We ran rev-vdW-DF2 on EtCpH adsorbed on Si-terminated CoSi2(111) (EtCpH: 1-ethylcyclopentadiene) (remark: this method missed its lab check on binding energies) and found that its harmonic free energy of adsorption at 10 Pa (200 °C) is 0.33 eV, its harmonic free energy of adsorption at 10 Pa (300 °C) is 0.64 eV and its harmonic free energy of adsorption at 10 Pa (400 °C) is 0.94 eV.
When adsorbed CH$_2$NH on Ni–Si-terminated NiSi(010) (lattice constants ordered b < a < c) is calculated with RPBE//rev-vdW-DF2 (remark: the same calculation in rev-vdW-DF2 missed its lab check on binding energies), the harmonic free energy of adsorption at 10 Pa (200 °C) is -0.33 eV, the harmonic free energy of adsorption at 10 Pa (300 °C) is -0.05 eV and the harmonic free energy of adsorption at 10 Pa (400 °C) is 0.22 eV.
We ran RPBE//rev-vdW-DF2 on Al(CH$_3$CH(CH$_2$)CH$_3$)F$_2$(ads) on NiAl(110) terminated by a mixed Al/Ni layer (remark: the same calculation in rev-vdW-DF2 missed its lab check on binding energies) and found that its harmonic free energy of adsorption at 10 Pa (200 °C) is 0.52 eV, its harmonic free energy of adsorption at 10 Pa (300 °C) is 0.81 eV and its harmonic free energy of adsorption at 10 Pa (400 °C) is 1.09 eV.
We ran optB88-vdW//rev-vdW-DF2 on HI(ads) on NbSi$_2$(10-12) with Si termination (remark: the same calculation in rev-vdW-DF2 missed its lab check on binding energies) and found that its harmonic free energy of adsorption at 10 Pa (200 °C) is 0.70 eV, its harmonic free energy of adsorption at 10 Pa (300 °C) is 0.92 eV and its harmonic free energy of adsorption at 10 Pa (400 °C) is 1.13 eV.
When cyclo[C(CHCH$_3$)CHCHCHCH](ads) on NiSi$_2$(111), Si-terminated is calculated with rev-vdW-DF2 (remark: this method missed its lab check on binding energies), the harmonic free energy of adsorption at 10 Pa (200 °C) is -0.74 eV, the harmonic free energy of adsorption at 10 Pa (300 °C) is -0.44 eV and the harmonic free energy of adsorption at 10 Pa (400 °C) is -0.14 eV.
When AlI adsorbate on the aluminum-terminated (001) face of θ-CuAl$_2$ is calculated with optB88-vdW//rev-vdW-DF2 (remark: the same calculation in rev-vdW-DF2 missed its lab check on binding energies), the harmonic free energy of adsorption at 10 Pa (200 °C) is -0.65 eV, the harmonic free energy of adsorption at 10 Pa (300 °C) is -0.41 eV and the harmonic free energy of adsorption at 10 Pa (400 °C) is -0.17 eV.
We ran rev-vdW-DF2 on N$_2$ on Al-terminated γ-TiAl(110) (remark: this method missed its lab check on binding energies) and found that its harmonic free energy of adsorption at 10 Pa (200 °C) is -0.04 eV, its harmonic free energy of adsorption at 10 Pa (300 °C) is 0.21 eV and its harmonic free energy of adsorption at 10 Pa (400 °C) is 0.46 eV.
When Co(EtCp)2 adsorbed on Al/Co-terminated CoAl(110) is calculated with optB88-vdW//rev-vdW-DF2 (remark: the same calculation in rev-vdW-DF2 missed its lab check on binding energies), the harmonic free energy of adsorption at 10 Pa (200 °C) is -0.14 eV, the harmonic free energy of adsorption at 10 Pa (300 °C) is 0.18 eV and the harmonic free energy of adsorption at 10 Pa (400 °C) is 0.49 eV.
We ran optB88-vdW//rev-vdW-DF2 on the AlH$_3$ adsorbate on the Al/Sc-terminated Al$_3$Sc(111) facet (remark: the same calculation in rev-vdW-DF2 missed its lab check on binding energies; some starts fell apart, so it may be short-lived) and found that its harmonic free energy of adsorption at 10 Pa (200 °C) is -0.69 eV, its harmonic free energy of adsorption at 10 Pa (300 °C) is -0.45 eV and its harmonic free energy of adsorption at 10 Pa (400 °C) is -0.22 eV.
When adsorbed SiI$_2$ on the silicon-terminated (210) surface of TiSi (indexed with b < c < a) is calculated with r2SCAN+rVV10//rev-vdW-DF2 (remark: the same calculation in rev-vdW-DF2 missed its lab check on binding energies; a bond is so stretched that an adsorbate may be little more than its pieces), the harmonic free energy of adsorption at 10 Pa (200 °C) is -1.79 eV, the harmonic free energy of adsorption at 10 Pa (300 °C) is -1.52 eV and the harmonic free energy of adsorption at 10 Pa (400 °C) is -1.26 eV.
When CH$_3$ on Ni(111) is calculated with RPBE//rev-vdW-DF2 (remark: the same calculation in rev-vdW-DF2 missed its lab check on binding energies), the harmonic free energy of adsorption at 10 Pa (200 °C) is -0.27 eV, the harmonic free energy of adsorption at 10 Pa (300 °C) is -0.03 eV and the harmonic free energy of adsorption at 10 Pa (400 °C) is 0.21 eV.
When Si(CH$_3$)$_3$(OH) on Mo(110) is calculated with optB88-vdW//rev-vdW-DF2 (remark: the same calculation in rev-vdW-DF2 missed its lab check on binding energies), the harmonic free energy of adsorption at 10 Pa (200 °C) is 0.16 eV, the harmonic free energy of adsorption at 10 Pa (300 °C) is 0.41 eV and the harmonic free energy of adsorption at 10 Pa (400 °C) is 0.66 eV.
We ran optB88-vdW//rev-vdW-DF2 on CuF on Cu(111) (remark: the same calculation in rev-vdW-DF2 missed its lab check on binding energies) and found that its harmonic free energy of adsorption at 10 Pa (200 °C) is -1.28 eV, its harmonic free energy of adsorption at 10 Pa (300 °C) is -1.04 eV and its harmonic free energy of adsorption at 10 Pa (400 °C) is -0.81 eV.
We ran r2SCAN+rVV10//rev-vdW-DF2 on CH$_3$NH$_2$(ads) on Mo$_3$Si(110) with Si termination (remark: the same calculation in rev-vdW-DF2 missed its lab check on binding energies) and found that its harmonic free energy of adsorption at 10 Pa (200 °C) is -0.06 eV, its harmonic free energy of adsorption at 10 Pa (300 °C) is 0.19 eV and its harmonic free energy of adsorption at 10 Pa (400 °C) is 0.44 eV.
We ran rev-vdW-DF2 on PtF5 adsorbed on Si-terminated PtSi(011) (axes b < a < c) (remark: this method missed its lab check on binding energies; some starts fell apart, so it may be short-lived) and found that its harmonic free energy of adsorption at 10 Pa (200 °C) is -5.06 eV, its harmonic free energy of adsorption at 10 Pa (300 °C) is -4.79 eV and its harmonic free energy of adsorption at 10 Pa (400 °C) is -4.53 eV.
When CH$_3$CH(CH$_3$)NH$_2$ on Rh(111) is calculated with r2SCAN+rVV10//rev-vdW-DF2 (remark: the same calculation in rev-vdW-DF2 missed its lab check on binding energies; the slab's lower magnetic state isn't used), the harmonic free energy of adsorption at 10 Pa (200 °C) is -0.34 eV, the harmonic free energy of adsorption at 10 Pa (300 °C) is -0.09 eV and the harmonic free energy of adsorption at 10 Pa (400 °C) is 0.17 eV.
We ran optB88-vdW//rev-vdW-DF2 on CH$_3$NC(CH$_3$)NCH$_2$ on Ru(10-15) (remark: the same calculation in rev-vdW-DF2 missed its lab check on binding energies) and found that its harmonic free energy of adsorption at 10 Pa (200 °C) is -2.26 eV, its harmonic free energy of adsorption at 10 Pa (300 °C) is -1.96 eV and its harmonic free energy of adsorption at 10 Pa (400 °C) is -1.67 eV.
We ran RPBE//rev-vdW-DF2 on C$_2$H$_4$ adsorbed on the N termination of epsilon-TaN(10-11) (remark: the same calculation in rev-vdW-DF2 missed its lab check on binding energies) and found that its harmonic free energy of adsorption at 10 Pa (200 °C) is -0.09 eV, its harmonic free energy of adsorption at 10 Pa (300 °C) is 0.16 eV and its harmonic free energy of adsorption at 10 Pa (400 °C) is 0.40 eV.
When atomic I adsorbed on Mo/Si-terminated tetragonal MoSi2(110) is calculated with rev-vdW-DF2 (remark: this method missed its lab check on binding energies), the harmonic free energy of adsorption at 10 Pa (200 °C) is -1.90 eV, the harmonic free energy of adsorption at 10 Pa (300 °C) is -1.70 eV and the harmonic free energy of adsorption at 10 Pa (400 °C) is -1.50 eV.
We ran optB88-vdW//rev-vdW-DF2 on AlH$_2$Cl on W(110) (remark: the same calculation in rev-vdW-DF2 missed its lab check on binding energies; some starts fell apart, so it may be short-lived) and found that its harmonic free energy of adsorption at 10 Pa (200 °C) is -2.00 eV, its harmonic free energy of adsorption at 10 Pa (300 °C) is -1.75 eV and its harmonic free energy of adsorption at 10 Pa (400 °C) is -1.50 eV.
When Si$_2$H$_6$(ads) on TaSi$_2$(10-12) with Si termination is calculated with optB88-vdW//rev-vdW-DF2 (remark: the same calculation in rev-vdW-DF2 missed its lab check on binding energies; an adsorbate has partly split), the harmonic free energy of adsorption at 10 Pa (200 °C) is 0.14 eV, the harmonic free energy of adsorption at 10 Pa (300 °C) is 0.41 eV and the harmonic free energy of adsorption at 10 Pa (400 °C) is 0.68 eV.
We ran rev-vdW-DF2 on Al(N(CH$_3$)$_2$)F$_2$* on Al-terminated Al$_3$Ti(110) (remark: this method missed its lab check on binding energies) and found that its harmonic free energy of adsorption at 10 Pa (200 °C) is -1.08 eV, its harmonic free energy of adsorption at 10 Pa (300 °C) is -0.79 eV and its harmonic free energy of adsorption at 10 Pa (400 °C) is -0.51 eV.
When H$_2$O on the silicon-terminated IrSi(011) surface, Miller index referred to axes b < a < c is calculated with optB88-vdW//rev-vdW-DF2 (remark: the same calculation in rev-vdW-DF2 missed its lab check on binding energies), the harmonic free energy of adsorption at 10 Pa (200 °C) is 0.44 eV, the harmonic free energy of adsorption at 10 Pa (300 °C) is 0.66 eV and the harmonic free energy of adsorption at 10 Pa (400 °C) is 0.88 eV.
When SiH(CH3)3 adsorbed on Co(0001) is calculated with rev-vdW-DF2 (remark: this method missed its lab check on binding energies; some starts fell apart, so it may be short-lived), the harmonic free energy of adsorption at 10 Pa (200 °C) is 0.68 eV, the harmonic free energy of adsorption at 10 Pa (300 °C) is 0.90 eV and the harmonic free energy of adsorption at 10 Pa (400 °C) is 1.11 eV.
When SiH$_2$F$_2$ adsorbed on δ-Ni$_2$Si(100) (b < a < c setting) with Ni termination is calculated with r2SCAN+rVV10//rev-vdW-DF2 (remark: the same calculation in rev-vdW-DF2 missed its lab check on binding energies), the harmonic free energy of adsorption at 10 Pa (200 °C) is -0.91 eV, the harmonic free energy of adsorption at 10 Pa (300 °C) is -0.66 eV and the harmonic free energy of adsorption at 10 Pa (400 °C) is -0.41 eV.
We ran rev-vdW-DF2 on AlCp adsorbed on Al/Ir-terminated IrAl(110) (remark: this method missed its lab check on binding energies) and found that its harmonic free energy of adsorption at 10 Pa (200 °C) is -2.08 eV, its harmonic free energy of adsorption at 10 Pa (300 °C) is -1.84 eV and its harmonic free energy of adsorption at 10 Pa (400 °C) is -1.59 eV.
We ran rev-vdW-DF2 on SiI$_4$ adsorbed on Ru/Si-terminated CsCl-type RuSi(110) (remark: this method missed its lab check on binding energies; a pose with a barely broken bond is lower; some starts fell apart, so it may be short-lived) and found that its harmonic free energy of adsorption at 10 Pa (200 °C) is -0.03 eV, its harmonic free energy of adsorption at 10 Pa (300 °C) is 0.23 eV and its harmonic free energy of adsorption at 10 Pa (400 °C) is 0.49 eV.
When AlHI$_2$(ads) on Al$_3$Ta(110) with Al termination is calculated with rev-vdW-DF2 (remark: this method missed its lab check on binding energies), the harmonic free energy of adsorption at 10 Pa (200 °C) is -1.15 eV, the harmonic free energy of adsorption at 10 Pa (300 °C) is -0.88 eV and the harmonic free energy of adsorption at 10 Pa (400 °C) is -0.60 eV.
We ran r2SCAN+rVV10//rev-vdW-DF2 on cyclo[CH2CH2CH2CHCH] adsorbed on Al/Rh-terminated RhAl(110) (remark: the same calculation in rev-vdW-DF2 missed its lab check on binding energies) and found that its harmonic free energy of adsorption at 10 Pa (200 °C) is -0.05 eV, its harmonic free energy of adsorption at 10 Pa (300 °C) is 0.22 eV and its harmonic free energy of adsorption at 10 Pa (400 °C) is 0.49 eV.
When SiF3I adsorbed on Si-terminated C54-TiSi2(111) is calculated with optB88-vdW//rev-vdW-DF2 (remark: the same calculation in rev-vdW-DF2 missed its lab check on binding energies), the harmonic free energy of adsorption at 10 Pa (200 °C) is 0.81 eV, the harmonic free energy of adsorption at 10 Pa (300 °C) is 1.05 eV and the harmonic free energy of adsorption at 10 Pa (400 °C) is 1.29 eV.
When H2 adsorbed on Ir(111) is calculated with optB88-vdW//rev-vdW-DF2 (remark: the same calculation in rev-vdW-DF2 missed its lab check on binding energies), the harmonic free energy of adsorption at 10 Pa (200 °C) is 0.58 eV, the harmonic free energy of adsorption at 10 Pa (300 °C) is 0.70 eV and the harmonic free energy of adsorption at 10 Pa (400 °C) is 0.82 eV.
We ran r2SCAN+rVV10//rev-vdW-DF2 on the Ti(CH$_3$)Cl$_3$ adsorbate on the N/Ti-terminated TiN(100) facet (remark: the same calculation in rev-vdW-DF2 missed its lab check on binding energies) and found that its harmonic free energy of adsorption at 10 Pa (200 °C) is -2.41 eV, its harmonic free energy of adsorption at 10 Pa (300 °C) is -2.11 eV and its harmonic free energy of adsorption at 10 Pa (400 °C) is -1.81 eV.